DFT results

PET-OMat-S (machine-learned potential) predicts that the V-Mo-W-Ni compound V4MoWNi2 [Cmmm, no. 65] has a formation energy referenced to the P4/mmm phases of V2MoNi and V2WNi of 0.460 meV per atom.